Calculated properties

HSE gives In3GaAs2P2 in Amm2 (remark: doubtful: it includes the strain energy of another functional's geometry) an E_mix (ref. In₃GaP₄ and In₃GaAs₄, both Amm2) of 6.097 meV per atom.